First-principles data

Gd<sub>2</sub>UO<sub>6</sub> in P-3m1; DFT-HSE06; theoretical VBM–CBM gap: 3.55 eV
PbMgTeO<sub>6</sub> in P-31c; DFT-HSE06; theoretical VBM–CBM gap: 2.93 eV
Y<sub>2</sub>Pd<sub>6</sub>B in Fm-3m; DFT-r2SCAN; theoretical VBM–CBM gap: 0.00 eV
ordered Ge<sub>0.75</sub>Si<sub>0.25</sub>Nb<sub>2</sub>Te<sub>4</sub> in P-1; DFT-HSE06; theoretical VBM–CBM gap: 0.23 eV
AgAl2O4 in P21/m; DFT-HSE06; theoretical VBM–CBM gap: 1.01 eV
BaNb<sub>2</sub>O<sub>4</sub> in Pbcm; HSE06 with spin-orbit coupling; theoretical VBM–CBM gap: 1.46 eV
Sc2Hf2TaSi3 in Cmcm; DFT-PBEsol; theoretical VBM–CBM gap: 0.00 eV
Li<sub>6</sub>AgPb<sub>8</sub>Cl<sub>24</sub> in C2; HSEsol; theoretical VBM–CBM gap: 1.33 eV
Li<sub>2</sub>WO<sub>2</sub>(OH)<sub>4</sub> in C2/m; r2SCAN+D4; theoretical VBM–CBM gap: 3.01 eV
La4RhSn4 in C2/m; DFT-r2SCAN; theoretical VBM–CBM gap: 0.00 eV
Lu<sub>2</sub>OCl<sub>4</sub> in P4<sub>2</sub>/n; DFT-HSE06; theoretical VBM–CBM gap: 5.88 eV
Ag2BeSiSe2S2 in P1; DFT-HSE06; theoretical VBM–CBM gap: 2.94 eV
K<sub>16</sub>Mo<sub>7</sub>O<sub>29</sub> in Pm; DFT-HSE06; theoretical VBM–CBM gap: 2.18 eV
Y<sub>11</sub>Ga<sub>20</sub>SbO<sub>48</sub> in C2; r2SCANh; theoretical VBM–CBM gap: 3.76 eV
CrVO4-type thallium(III) phosphate; DFT-HSE06; theoretical VBM–CBM gap: 2.56 eV
ZnAl2SiAs4 in I-42m; DFT-HSE06; theoretical VBM–CBM gap: 1.95 eV